{"formula": "LaAlO3", "sg": "Imma", "case": "(121) surface, ending in 2 O over O", "xc": "r2SCAN", "filled surface-state level above Ev [eV]": 0.26, "half the trace of the surface stress tensor (tensile positive) [N/m]": 1.4}